Calculated properties

CsTeSe3 [P21/c] | r2SCAN+rVV10 | bulk modulus B: 19 GPa
MoVSi [P6̄2m] | r²SCAN | bulk modulus B: 230 GPa
Ru₂PrSi₂ [I4/mmm] | r²SCAN | bulk modulus B: 136 GPa
MnTeS₄ [P2/m] | r2SCAN+rVV10 | bulk modulus B: 35 GPa
NiCoTi₄P₂ [Pm] | r²SCAN | bulk modulus B: 175 GPa
Pd₂Fe [I4/mmm] | r²SCAN | bulk modulus B: 171 GPa
La₃GeP [Pmmn] | r2SCAN+rVV10 | bulk modulus B: 60 GPa
Yb2Ge [Pnma] | r²SCAN | bulk modulus B: 43 GPa
Ni₂Co₃Fe₃ [Immm] | r²SCAN | bulk modulus B: 200 GPa
Sc₆ON₅ [C2/m] | r²SCAN | bulk modulus B: 210 GPa
Sc₄COS₂ [P2/m] | r²SCAN | bulk modulus B: 133 GPa
CoMo₅Nb₆ [Immm] | r²SCAN | bulk modulus B: 215 GPa
Tm₂BaO₄ [Pnma] | r²SCAN | bulk modulus B: 136 GPa
MgCu6Al6 [Immm] | r²SCAN | bulk modulus B: 120 GPa
Sn₃Pr₅ [I4/mcm] | r²SCAN | bulk modulus B: 52 GPa
Al₅Ga₂Sc₄ [P2/m] | r²SCAN | bulk modulus B: 86 GPa
C30H28N2O14Zn3 [P-1] | r2SCAN+rVV10 | bulk modulus B: 24 GPa
Pt₃MnO₆ [Cmmm] | r2SCAN+U | bulk modulus B: 217 GPa
MgBaP [P4/nmm] | r2SCAN+rVV10 | bulk modulus B: 31 GPa
CaAs₂ [Pnma] | r²SCAN | bulk modulus B: 49 GPa
Rh₅VSc₂B₂ [P4/mbm] | r²SCAN | bulk modulus B: 212 GPa
Sr2TiO(AsO4)2 [Cc] | r²SCAN | bulk modulus B: 95 GPa
Al₈Mn₄Lu [I4/mmm] | r²SCAN | bulk modulus B: 98 GPa
ScTi3Co4 [P4/mmm] | r²SCAN | bulk modulus B: 145 GPa